First-principles data

BaCaGe [Pnma], (100) face, 12.7 Å film / r²SCAN / mean nearest-neighbor separation 3.107 Å / slab thickness between the outermost nuclei 11.75 Å / minimum interatomic distance 2.874 Å
Sc$_{4}$Pd$_{2}$NiZn [R$\bar{3}$m], (11$\bar{2}$0) face, 11.5 Å film / HSE03 / theoretical band gap E$_{g}$ 0.0 eV
MgYCu$_{2}$ [Fm$\bar{3}$m], La incorporated on the Y sublattice (La$_{\mathrm{Y}}$), 1 in 8 / r2SCAN+SOC / DOS within ~0.4 eV of E$_{F}$ 0.624 states/eV per atom
chalcopyrite cadmium tin arsenide, Se incorporated on the Cd sublattice (Se$_{\mathrm{Cd}}$), 1 in 8 / HSE (remark: doubtful) / total spin moment m$_{s}$ of the cell 0.000 μ_B / maximum atom-resolved spin moment 0.000 μ_B
LuYO$_{4}$ [Cm], (010) face, 5.4 Å film / GGA-PBEsol / electron affinity 1.6 eV
Cu$_{5}$In [P$\bar{6}$2m], (10$\bar{1}$0) face, 11.9 Å film / HSE (remark: doubtful) / DOS within ~0.2 eV of E$_{F}$ 0.314 states/eV per atom
ZrNi$_{5}$Al$_{4}$ [P4/mmm], neutral vacancy on the Ni sublattice (V$_{\mathrm{Ni}}$) (site 2 of 3), 40-atom cell / TM / DOS within ~0.4 eV of E$_{F}$ 0.589 states/eV per atom
Ba2AuCuAs2 [P-6m2], (11-20) surface, 8.8 Å film / SG4 / electron affinity 2.6 eV
AgAlSiTe$_{3}$Se [P1] / r²SCAN / enthalpy of formation -0.4 eV atom⁻¹
Cd3HgS4 [Pm] / WC (remark: doubtful: it includes the strain energy of another functional's geometry) / enthalpy of formation -0.6 eV atom⁻¹
Hf$_{2}$Zr$_{3}$Ti$_{5}$Zn$_{10}$ [I4mm] / r²SCAN / enthalpy of formation -0.2 eV atom⁻¹
BaSbSe2F [P21/c], Rb substituting for Ba, 1 in 8 / r2SCAN+D3(BJ) / energy of substitution 4.1 eV
Fe$_{3}$Pt$_{4}$Ni$_{2}$ [C2/m], (100) face, 7.8 Å film / GGA-PBEsol / work function φ 4.8 eV
Nb$_{2}$IrSi$_{2}$ [P4/mbm] / r2SCAN+SOC / mean atomic volume 15 A^3/atom
Mg$_{4}$Pt$_{2}$PdAu [R$\bar{3}$m], Ga incorporated on the Pt sublattice (Ga$_{\mathrm{Pt}}$), 1 in 8 / r2SCAN-L / DOS within ~0.4 eV of E$_{F}$ 0.327 states/eV per atom
calcium nitride fluoride [Fd$\bar{3}$m], (001) face, 4.9 Å film / r²SCAN / IP 2.8 eV
BaSrPt$_{2}$Ga$_{2}$ [P$\bar{3}$m1], La incorporated on the Ba sublattice (La$_{\mathrm{Ba}}$), 1 in 4 / SOGGA / DOS within ~0.4 eV of E$_{F}$ 0.637 states/eV per atom
RuBi$_{2}$O$_{6}$ [C2/m], Se incorporated on the Bi sublattice (Se$_{\mathrm{Bi}}$) (8-fold site), 1 in 8 / GGA-PBEsol / energy of substitution 2.2 eV
Ta$_{2}$TiSi$_{3}$C$_{6}$ [P3m1], neutral Ti-on-Ta antisite defect (Ti$_{\mathrm{Ta}}$) (site 1 of 2), 36-atom cell / r²SCAN / DOS within ~0.4 eV of E$_{F}$ 0.289 states/eV per atom
La$_{3}$YSb$_{4}$ [Cmmm], neutral vacancy on the Y sublattice (V$_{\mathrm{Y}}$), 32-atom cell / r²SCAN / DOS within ~0.4 eV of E$_{F}$ 0.427 states/eV per atom
AgInSTe [Cc], (010) face, 13.0 Å film / PET-OMat-S+D3(BJ) (machine-learned potential) / surface energy 0.5 J/m2
K$_{2}$PdNiH$_{6}$ [P$\bar{3}$m1], neutral Ni self-interstitial (Ni$_{\mathrm{i}}$), 30-atom cell / r2SCAN+rVV10 / DOS within ~0.4 eV of E$_{F}$ 0.117 states/eV per atom
beryllium oxide [F$\bar{4}$3m], (110) face, 10.8 Å film / LDA / theoretical direct gap E$_{g}$,dir 5.884 eV; vs experiment: bulk BeO (P63mc): band gap = 10.5 eV (300 K, average over anisotropy)
SrY$_{2}$Te$_{4}$ [Cmcm] / GGA-PBEsol (remark: doubtful: the gap is so narrow that the bands may be inverted) / harmonic mean of the directional hole effective masses 0.375 m_0